DFT results

compound & case & method & remark & result \\
\hline
Cl on Al3Ta(110), Al-terminated and precovered with 17.2 Al adatoms/nm² & surface cell area 1.4 nm² & rev-vdW-DF2 & - & shortest Cl–Al bond length between adsorbate and surface 2.37 Å \\
Al(hfac)Cl2 adsorbed on Al/Cu-terminated θ-CuAl2(101) & hfac: hexafluoroacetylacetonate & rev-vdW-DF2 & the surface itself rearranges & shortest Cl–Al bond length between adsorbate and surface 2.54 Å; shortest C–Al bond length between adsorbate and surface 2.07 Å; shortest O–Al bond length between adsorbate and surface 1.94 Å; longest Al–Cl bond in the adsorbed species 2.23 Å; longest Al–O bond in the adsorbed species 1.83 Å; longest O–C bond in the adsorbed species 1.50 Å \\